Simulation summary

r²SCAN+D3(BJ) gives MoTeSe [C2/m] (remark: doubtful) a m$_e$* of 0.61 m₀.

r²SCAN predicts that ordered Sc$_{0.8}$Al$_{0.1}$Ga$_{0.1}$N [R$\bar{3}$m] has a m$_e$* of 0.32 m₀.

GGA-PBE predicts that ordered Hf$_{0.5}$Zr$_{0.5}$Cl$_4$ [P2] (remark: doubtful) has a m$_e$* of 5.73 m₀.

GGA-PBE gives Rb$_2$KScH$_6$ [Fm$\bar{3}$m] a m$_e$* of 0.82 m₀.